* silicon ditelluride (SiTe2) [P-3m1]: PBE+D3(BJ) lowest optical-branch frequency at the BZ center (negative for an imaginary mode) 83.95 cm⁻¹
* MgCuZn2 [Fm-3m]: GGA-PBEsol lowest optical-branch frequency at the BZ center (negative for an imaginary mode) 128.8 cm⁻¹
* VPtNi [Pmmm]: MACE-MPA-0 (machine-learned potential) lowest optical-branch frequency at the BZ center (negative for an imaginary mode) 70.39 cm⁻¹
* TiSiC2 [P3m1]: GGA-PBEsol lowest optical-branch frequency at the BZ center (negative for an imaginary mode) 200.3 cm⁻¹
* Mg4HfSnO8 [P2/m]: GGA-PBEsol lowest optical-branch frequency at the BZ center (negative for an imaginary mode) 96.43 cm⁻¹, ⟨ε∞⟩ 3.627, polarization-averaged long-wavelength refractive index 1.905
* Ba2InSbO6 [P4/mmm]: SevenNet-l3i5 (machine-learned potential) lowest optical-branch frequency at the BZ center (negative for an imaginary mode) 79.97 cm⁻¹
* LuAuH2F2 [R3m]: PET-MAD-S 1.6+D3(BJ) (machine-learned potential) lowest optical-branch frequency at the BZ center (negative for an imaginary mode) -471.4 cm⁻¹
* tantalum disulphide (TaS2), two-dimensional structure, in the unit cell of TaSe2: MACE-MPA-0 (machine-learned potential) lowest optical-branch frequency at the BZ center (negative for an imaginary mode) 144.6 cm⁻¹